With HSE06, we obtain for a missing arsenic atom near the interface of In0.5Ga0.5P coherently grown on GaAs(001) (4.9-Å depth into GaAs relative to interface 1, bonded to 4 Ga atoms) (remark: one site in one model; the defect moves or rebonds away from this site; this method missed its lab check) an isotropic hyperfine coupling constant A_iso of the 69Ga nucleus with the most spin density, charge state -2 of -155.1 MHz.